Calculated properties

Cr incorporated on the Mo sublattice in MoSi2Ti2 [P4/mbm] (1 in 6) was studied in DFT-HSE06, where its energy of substitution equals 1.68 eV.

Ni incorporated on the Mn sublattice in Au7Mn [C2/m] (1 in 4) was studied in DFT-PBEsol, where its energy of substitution equals 0.44 eV.

A neutral missing Ga atom (site 1 of 6) in AlGa6InN8 [P3m1] (48-atom cell) was studied in DFT-PBEsol (remark: doubtful: the moment doesn't fit the electron count, so bands are partly filled on this k-mesh), where its computed max. energy gap near E_F equals 0.382 eV and its computed energy gap between occupied and unoccupied states equals 0.000 eV.

The (010) surface plane of Co6Ga5Ge [Cmmm] (6.0 Å film) was studied in DFT-HSE06, where its computed band gap equals 0.00 eV.